DFT results

YIn₆, (100) film, approximately 10 Å thick, with Sn on the outermost In sites by DFT (PBEsol) => density of states within about 0.2 eV of the Fermi level 0.521 states/eV per atom
Ti₂IrRh in Cmcm by DFT (r2SCAN) => density of states within about 0.2 eV of the Fermi level 0.429 states/eV per atom
LaRuIn in P-62m by HISS => density of states within about 0.2 eV of the Fermi level 0.568 states/eV per atom
LaRhNiP₂ in P4/nmm, (100) slab, 6.1 Å thick layer by hybrid DFT (HSE06) => density of states within about 0.2 eV of the Fermi level 0.236 states/eV per atom
RuRh₂Pt in I-4m2, (100) slab, 9.5 Å thick layer by DFT (PBEsol) (remark: doubtful) => density of states within about 0.2 eV of the Fermi level 1.465 states/eV per atom
CaMnRuSi₂ in I-4m2, (100) slab, 4.0 Å thick layer by hybrid DFT (HSE06) => density of states within about 0.2 eV of the Fermi level 0.399 states/eV per atom, spin polarisation near the Fermi level 33.74 %, largest spin moment on one atom 4.212 μB
SrCa2Al in P4mm by AM05 => density of states within about 0.2 eV of the Fermi level 0.831 states/eV per atom, mean Fermi velocity 3.812 10⁵ m/s
TiGeO4, (100) film, about 9 Å thick (on the ordered crystal's own axes), with Nb for the outermost Ti by DFT (r2SCAN) => density of states within about 0.2 eV of the Fermi level 0.056 states/eV per atom
RhPdAs in P4/nmm, (100) slab, 5.8 Å thick layer by DFT (r2SCAN) => density of states within about 0.2 eV of the Fermi level 0.545 states/eV per atom
Pd₈In in I4/mmm, (110) slab, 17.6 Å thick layer by hybrid DFT (HSE06) => density of states within about 0.2 eV of the Fermi level 0.817 states/eV per atom
CaLaPt₄In₂ in P-6m2, (11-20) slab, 6.9 Å thick layer by hybrid DFT (HSE06) (remark: doubtful) => density of states within about 0.2 eV of the Fermi level 0.264 states/eV per atom
TiCo2Se3 in P21/m, sheet, 2 layers by DFT (r2SCAN) => density of states within about 0.2 eV of the Fermi level 0.293 states/eV per atom, spin polarisation near the Fermi level -67.57 %, largest spin moment on one atom 1.921 μB